DFT results

Crystal & Space group & System & Method & Remark & Result \\
\hline
ZrN & Fm-3m & randomly placed Al atoms on Zr sites, 5.8 per 100 lattice sites, or 12% of the Zr sites & PBEsol & - & typical nearest-neighbour Al–Al separation 3.09 Å; typical separation of Al from its nearest Zr neighbour 3.14 Å; typical separation of Al from its nearest N neighbour 2.09 Å; typical nearest-neighbour Zr–Zr separation 3.17 Å; typical separation of Zr from its nearest N neighbour 2.25 Å; typical nearest-neighbour N–N separation 3.06 Å \\
hydroxylated bixbyite Y2O3(111), with 3.1 bridging OH per nm², after replacing 1.0 OH per nm² by Cl & - & reaction OH(surface) + HCl(g) → Cl(surface) + H2O(g), 1.94 nm² cell & rev-vdW-DF2//r2SCAN+rVV10 & not checked against measurements & average reaction energy from zero to this coverage -0.97 eV; interval-averaged reaction energy (coverage from 0.5/nm² to the current coverage) -0.96 eV \\
Hf(NEtMe)4 adsorbed on dried amorphous SiO2, with strained, exposed Si and 1.4 free OH per nm² & - & coverage 0.69 per nm², intact & RPBE-D3//r2SCAN+rVV10 & the same calculation in r2SCAN+rVV10 missed its lab check; one small patch, and a learned potential made the glass; the surface is metastable, as it has a lower form; at best metastable, as a reacted form is lower in r2SCAN+rVV10 & ΔE$_{ads}$ (negative means binding) -1.60 eV \\
zinc-blende Si$_{0.5}$Ge$_{0.5}$ & F-43m & P$_\text{Ge}$-O$_\text{i}$ complex, an ordered alloy, charge -1, atom: O with 2 Si at 1.72 to 1.73 Å, part of the defect & PBEsol ΔSCF on r2SCAN geometries & such values missed their lab check; one k-point can split like atoms by about 0.3 eV & O 1s BE shift referenced to the O_i defect with charge 0 -0.72 eV \\
ligand-exchange pathway from SiHCl$_3$ + SiH$_3$N(CH$_3$)$_2$ to SiHCl$_2$N(CH$_3$)$_2$ + SiH$_3$Cl in the gas phase & - & - & PW6B95-D3(BJ)//ωB97X-D3(BJ) & not checked against measurements & Δ$_r$H(298 K) -25.5 kJ/mol \\
aqueous conversion of [Hf(C2O4)(OH)4]²⁻ (distorted octahedral, singlet, ligand bound by 2 carboxyl O) to [Hf(C2O4)(OH)4(H2O)]²⁻ (pentagonal bipyramidal, singlet, ligand bound by 2 carboxyl O) & - & balanced by liquid water; ligand, in any protonation state: oxalate & PBE0-D3(BJ)/SMD//B3LYP-D4 with no outer waters & not checked against measurements & Gibbs energy change under standard-state conditions at 25 °C 31.3 kJ/mol \\
NiSi & Pnma & MnP prototype, b < a < c setting, pure shear stress on (010) along [100], other strains free to relax & r2SCAN & - & length of the most stretched Ni–Si bond at 0% shear strain 2.389 Å; length of the most stretched Ni–Si bond at 1.4% shear strain 2.407 Å; length of the most stretched Ni–Si bond at 3.5% shear strain 2.437 Å; length of the most stretched Ni–Si bond at 7% shear strain 2.494 Å; length of the most stretched Ni–Si bond at 10.5% shear strain 2.560 Å; length of the most stretched Ni–Si bond at 14% shear strain 2.651 Å \\
acid dissociation [TiF$_3$(OH)(H$_2$O)$_2$] ⇌ [TiF$_3$(OH)$_2$]⁻ + H$_2$O + H⁺ in aqueous solution & - & - & LC-ωPBE-D3(BJ)/SMD//B3LYP-D4 with no outer waters and a literature proton hydration energy & the same calculation in ωB97M-V/SMD missed its lab check; the method's mean absolute error on like measurements is 4.1 log units & acid dissociation exponent at 25 °C 4.9 \\
m-ZrO$_2$ & - & S$_\text{O}$, 3-coordinate O site, mean O–Zr bond length 2.09 Å, spin-only moments 1 μB (charge +1) and 0 μB (charge 0) & r2SCAN & it has rearranged away from the named sites; one charge is never the lowest (negative U); such barriers missed their lab check, and real ones can be far lower & classical electron trapping barrier from configuration-coordinate potential energy curves, defect charge +1 before capture 0.74 eV; activation barrier for capture of an electron at charge +1, Marcus model 1.19 eV \\
the reaction cyclo[C(C)CHCHCHCH]* → cyclo[C(C)CCHCHCH]* + H* on Ru(0001) & - & - & harmonic transition-state theory on RPBE//rev-vdW-DF2 & - & log10(k$_1$/s⁻¹), forward step, T = 200 °C 5.0; log10(k$_1$/s⁻¹), forward step, T = 300 °C 6.5; log10(k$_1$/s⁻¹), forward step, T = 400 °C 7.5; log10 of the reverse reaction rate per site in s⁻¹ at unit coverages and 300 °C 8.3 \\
reaction AlH2(EtCp)* → AlH2* + (EtCp)* on Al/Co-terminated CoAl(110) & - & - & rev-vdW-DF2 & the saddle has no imaginary mode on a rigid slab & breaking Al-C bond distance at the TS 3.06 Å; net atomic Bader charges summed over the adsorbate in the transition state -0.44 e; zero-point energy contribution to the forward activation barrier -0.01 eV \\
SiHCl adsorbed on Rh(111) & - & - & rev-vdW-DF2 & - & Bader charge on the adsorbate (net) 0.57 e; work function shift on adsorption at 1 adsorbate per 1.01 nm² -0.16 eV; highest-frequency harmonic mode of the adsorbate 2110 cm-1 \\
amorphous In-Zn oxide (In:Zn = 1:1) & - & Zn atom (bonded to 4 O; 3.34 Å from the defect) at interstitial H (charge -1; as H on metal; nearest metals Zn at 1.7 Å, In at 1.8 Å, Zn at 2.5 Å, In at 2.8 Å and Zn at 3.3 Å) & r2SCAN & such values missed their lab check; a learned potential made the glass; usually not the lowest form at this charge & QCC C_Q for Zn-67 -17.8 MHz; quadrupolar asymmetry 0.68 \\
low-density amorphous structure of InGaZnO$_4$ at 5.53 grams per cubic centimetre & - & Ga atom (bonded to 4 O; 2.96 Å from the defect) at an O vacancy (charge +2; the missing O was bonded to 2 In, 1 Ga and 1 Zn; nearest metals Zn at 2.2 Å, In at 2.5 Å, In at 2.6 Å, Ga at 3.0 Å and Ga at 3.3 Å) & HSE06 on r2SCAN geometries & such values missed their lab check; a learned potential made the glass; includes a lasting rearrangement of the glass; the sign means little, as η is near 1 & ⁷¹Ga NMR quadrupolar coupling parameter C_Q 13.1 MHz \\
electron-attachment-induced cleavage of vapor-phase GaH(AsH$_3$) into neutral Ga(AsH$_3$) and the atomic hydrogen anion & - & - & B2GP-PLYP-D3(BJ)//ωB97X-D3(BJ) & not checked against measurements & reaction threshold energy from thermochemistry at 0 K 2.22 eV \\
Hf-for-Mo substitution in a freestanding 2H-phase MoS$_2$ monolayer & - & - & r2SCAN+rVV10 & a lower bound, as the guest's own compounds aren't counted; not checked against measurements & E$_{form}$ (neutral, Mo-rich, hcp Hf reservoir) -0.37 eV; E$_{form}$ (neutral, S-rich, hcp Hf reservoir) -3.14 eV \\
gaseous WH2 & - & name: tungsten dihydride & binary-encounter-Bethe (BEB) theory on Hartree-Fock orbitals with an ωB97M-V threshold & not checked against measurements; Hartree-Fock's electronic state may differ from DFT's & total electron-impact ionization cross section Q$_{ion}$(10 eV) 0.213 Å²; total electron-impact ionization cross section Q$_{ion}$(12 eV) 0.858 Å²; total electron-impact ionization cross section Q$_{ion}$(15 eV) 2.26 Å²; total electron-impact ionization cross section Q$_{ion}$(20 eV) 4.09 Å²; total electron-impact ionization cross section Q$_{ion}$(30 eV) 6.00 Å²; total electron-impact ionization cross section Q$_{ion}$(50 eV) 7.02 Å² \\
amorphous In-Ga-Zn-O (In:Ga:Zn = 4:1:1) & - & O atom (bonded to 1 In, 1 Ga and 1 Zn; 3.00 Å from the defect) at interstitial H (charge -1; as H on metal; nearest metals Zn at 1.7 Å, Ga at 1.7 Å, Zn at 2.3 Å, Zn at 2.7 Å and Ga at 3.1 Å) & r2SCAN & such values missed their lab check; a learned potential made the glass; usually not the lowest form at this charge & ¹⁷O quadrupole coupling C_Q (eQV_zz/h) 4.87 MHz; quadrupolar asymmetry 0.63 \\
the reaction SiH2OH* → SiH2* + OH* on Ru/Si-terminated CsCl-type RuSi(110) & - & - & optB88-vdW//rev-vdW-DF2 & not checked against measurements & reaction energy with each species adsorbed separately 0.76 eV \\
P2 adsorbed on Al/Rh-terminated RhAl(110) & - & - & rev-vdW-DF2 & this method missed its lab check; an adsorbate's atoms are at most weakly bonded to each other & formation energy ΔE$_f$ with respect to gaseous PH$_3$ and H$_2$ -2.07 eV \\
aqueous conversion of [RuO(O2)(OH)2(H2O)] (trigonal bipyramidal, triplet, ligand bound by 1 O) to [RuO(HO2)(OH)3] (trigonal bipyramidal, singlet, ligand bound by 1 O, protonated at O) & - & balanced by liquid water; ligand, in any protonation state: peroxide & LC-ωPBE-D3(BJ)/SMD//B3LYP-D4 with no outer waters & not checked against measurements; a ligand is largely a radical, so the oxidation state is only formal & Gibbs energy change under standard-state conditions at 25 °C 30.7 kJ/mol \\
isolated neutral B–Mn atom pair & - & zero of energy at infinitely separated atoms, lowest electronic state obtained & scalar-relativistic MP2 & not checked against measurements & interaction energy at a separation of 0.8 Å 51.36 eV; interaction energy at a separation of 1 Å 15.94 eV; interaction energy at a separation of 1.1 Å 8.769 eV; interaction energy at a separation of 1.2 Å 4.559 eV; interaction energy at a separation of 1.3 Å 1.660 eV; interaction energy at a separation of 1.6 Å 0.850 eV \\
interstitial C at the asymmetric Σ51 (1 -4 0)/(-10 -2 7) GB (48.9°) in bcc Mo & - & ML-potential energy ranking 90 of 123 (1 = lowest energy), solute loading 0.81 atoms per nm² & RPBE & not checked against measurements & segregation energy E$_{seg}$, referenced to the lowest-energy site in bulk Mo (negative means segregation is favorable) -0.38 eV \\
the MnP-type NiSi(010) / about 10 Å of melt-quenched TaN / MnP-type NiSi(010) junction & - & mean of 3 small samples, listed from the bottom up, close-packed rows parallel & r2SCAN & this method missed its lab check; a learned potential made the glass & W$_{sep}$,rigid at the weakest cut 3.60 J m⁻²; work of separation with relaxation, at the weakest rigid cut 2.83 J m⁻² \\